Within r²SCAN with HSE06 band edges, the point defect Si_i in ordered Ba1.5Ca0.5Si in Ibam, no. 72 (defect formation energy minimized over growth conditions) (remark: further charges may be stable) is found to have a charge-state +2 formation energy (EF at the VB maximum) of 1.12 eV, a charge-state +1 formation energy (EF at the VB maximum) of 1.11 eV, a charge-state 0 formation energy (EF at the VB maximum) of 1.38 eV, a charge-state -1 formation energy (EF at the VB maximum) of 1.59 eV and a charge-state -2 formation energy (EF at the VB maximum) of 2.03 eV.

Within r²SCAN, the (010) surface of In3AlN4 in Cm (ending in In3AlN4 over In3AlN4) is found to have a surface formation energy of 1.5 J m-2.

Ba2ZnF6(311) surface in Cmce, no. 64 (half a plane of F termination above 2 F and 2 F) was studied in r²SCAN, where its surface formation energy equals 0.5 J m-2.

LaMg4Co(100) surface in Pmma, no. 51 (half a plane of LaMgCo termination above Mg) was studied in r²SCAN, where its outward relaxation of surface La atoms relative to the slab center equals -0.42 angstrom, its outward relaxation of surface Mg atoms relative to the slab center equals -0.35 angstrom and its outward relaxation of surface Co atoms relative to the slab center equals -1.80 angstrom.

The point defect C_N in pyrite-type SiN2 was studied in HSE (remark: further charges may be stable), where its charge-state transition level (+1/0) referenced to the VBM equals 0.59 eV, its charge-state transition level (+1/0) under the CBM equals 6.14 eV, its charge-state transition level (0/−1) referenced to the VBM equals 1.09 eV and its charge-state transition level (0/−1) under the CBM equals 5.64 eV.

Within PBE0, the Fe_Ga–Zr_Ga pair in beta-gallium oxide is found to have a binding energy for Fe_Ga^× + Zr_Ga^• → (Fe_Ga–Zr_Ga)^• (positive if bound) of 0.05 eV and a binding energy for Fe_Ga′ + Zr_Ga^• → (Fe_Ga–Zr_Ga)^× (positive if bound) of 0.64 eV.

The (10-10) surface of Sc3AsP2 in P-3m1 (ending in Sc (out of ScP) over P (out of ScP) and ScAs) was studied in r²SCAN, where its work function equals 2.7 eV.

β-calcium nitride(10-11) surface (Ca termination above N, Ca and N) was studied in r²SCAN, where its outward relaxation of surface Ca atoms relative to the slab center equals -0.90 angstrom.

δ-germanium disulfide(101) surface (S termination above Ge, S, S, GeS and S, from the bulk band edges) was studied in r²SCAN+rVV10, where its electron affinity equals 3.4 eV.

Ca3C3Cl2(010) surface in Cmcm, no. 63 (half a plane of Cl termination above Cl, from the bulk band edges) was studied in r²SCAN, where its valence band maximum below the vacuum level equals 4.8 eV.

Within HSE, the point defect N_S in ordered CuGa0.5Al0.5SeS in C2, no. 5 (remark: further charges may be stable) is found to have a charge-state transition level (0/−1) referenced to the VBM of 0.42 eV and a charge-state transition level (0/−1) under the CBM of 1.75 eV.

Within r²SCAN with HSE06 band edges, the point defect Vac_In in ZrAuIn in F-43m, no. 216 (defect formation energy minimized over growth conditions) is found to have a defect formation energy with EF halfway between the VBM and CBM of 3.18 eV.

Within r²SCAN, κ-alumina(010) surface (O termination above half a plane of O and Al) is found to have an outward relaxation of surface O atoms relative to the slab center of 0.07 angstrom.

LaTiSbO6(2-1-12) surface in P312, no. 149 (O termination above 2 O) was studied in r²SCAN, where its surface formation energy equals 1.1 J m-2.

Within r²SCAN+rVV10, Sr2ZrTe4(201) surface in Pbam, no. 55 (Sr termination above Te) is found to have a theoretical Eg(surface) of 0.50 eV.

Within r²SCAN, hexagonal Laves phase WBe2(0001) surface (W termination above Be) is found to have a work function of 4.2 eV.

Within HSE, the point defect Li_Ca in gamma-calcium orthogermanate (4a (0, 0, 0)) (remark: further charges may be stable) is found to have a zero-phonon line for electron capture in charge state 0 of 4.43 eV, a reorganization energy for electron capture by the q = 0 defect of 1.37 eV, an avg. phonon energy (e⁻ capture at q = 0) of 58 meV, a lower bound on the Huang–Rhys factor S for electron capture in charge state 0 of 23.9, a classical NMP barrier (e⁻ capture, initial charge state 0) of 1.69 eV and a vertical emission energy for radiative electron capture by the 0 state of 3.05 eV.

ScCo6Al5(001) surface in Cmmm, no. 65 (half a plane of ScAl2 termination above 3 Co) was studied in r²SCAN, where its work function equals 3.2 eV.

Within r²SCAN, Mg5CdO6(131) surface in C2/m, no. 12 (O termination above Mg5CdO4) is found to have an outward relaxation of surface O atoms relative to the slab center of 0.02 angstrom.

The (102) surface of HfCuSi2 in P4/nmm (ending in CuSi over Hf) was studied in r²SCAN, where its mean tensile surface stress (τ11 + τ22)/2 equals 0.3 N/m.

Within r²SCAN, GaSi23(100) surface in Pm-3n, no. 223 (6 Si (out of GaSi6) termination above 2 Si) is found to have a work function of 4.8 eV.

Within r²SCAN with HSE06 band edges, the point defect N_Sb in half-Heusler VRuSb (defect formation energy minimized over growth conditions) is found to have a charge-state +4 formation energy (EF at the VB maximum) of 4.43 eV and a charge-state +3 formation energy (EF at the VB maximum) of 4.51 eV.

hexagonal FeInO3(10-10) surface (FeO2 termination above In2O2) was studied in r²SCAN+U, where its surface formation energy equals 1.2 J m-2.

Within r²SCAN with HSE06 band edges, the point defect Vac_O in La3AlO6 in Cmc2_1, no. 36 (8b (0.16, 0.01, 0.27)) is found to have a number of singly occupied orbitals in the +2 charge state of 0.00, a number of singly occupied orbitals in the +1 charge state of 1, a number of singly occupied orbitals in the 0 charge state of 0.00, a number of singly occupied orbitals in the -1 charge state of 1 and a number of singly occupied orbitals in the -2 charge state of 2.

Be on Zn's site in BeZnGe2As4 in I-4 (in the growth that favours it most) was studied in r²SCAN with HSE06 band edges, where its charge-state 0 formation energy (EF at the VB maximum) equals 0.00 eV.

Within HSE, Ba6Ni5O15(10-11) surface in R32, no. 155 (O termination above BaO, from the bulk band edges) is found to have a valence band maximum below the vacuum level of 5.1 eV.

Within r²SCAN, Ni3(O2)4(01-12) surface in R-3, no. 148 (half a plane of NiO2 termination above O) is found to have a surface formation energy of 0.7 J m-2.

The S_O–Cu_i pair in monoclinic hafnium oxide was studied in r²SCAN (remark: the host may rearrange around S_O–Cu_i(+8); S_O–Cu_i(+8) may not be converged; S_O–Cu_i(+7) may not be converged; the host may rearrange around S_O–Cu_i(+7); a level of S_O–Cu_i may be missing), where its charge-state transition level (+8/+7) referenced to the VBM equals -0.28 eV.

The (001) surface of Ba2CuF6 in Cmce (ending in half a plane of F over F) was studied in r²SCAN, where its mean tensile surface stress (τ11 + τ22)/2 equals 0.3 N/m.

The point defect N_Se in CsAs2Se3 in Pnma, no. 62 (8d site (0.12, 0.51, 0.34), growth conditions most favorable to the defect) was studied in r²SCAN+rVV10 with HSE06 band edges, where its defect formation energy with EF halfway between the VBM and CBM equals 2.29 eV.

Within r²SCAN+rVV10, C3H2CuN7 in P2_1/c, no. 14 is found to have a theoretical 1L band gap of 1.99 eV and a theoretical lowest single-layer direct bandgap of 1.99 eV.

La on Hg's site in AgCuHgSiS4 in I-4 (in the growth that favours it most) was studied in r²SCAN with HSE06 band edges, where its defect formation energy with EF halfway between the VBM and CBM equals 1.07 eV.